First-principles data

| Compound | Case | Theory | Φ_(surface+adsorbate) [eV] |
|---|---|---|---|
| 1 ML H(fcc)/Ru(0001) | intact adsorbed 1,2,4-triazole, adsorption density 0.99 nm⁻² | r2SCAN on r2SCAN+rVV10 geometries | 4.50 |